DFT results

Ge3Si6C5 (R3m), at 3 GPa by r²SCAN+rVV10 → mean atomic volume 12.5 Å3/atom
Ca2Pt2Ga (Immm) by HISS+SOC → computed band gap 0.00 eV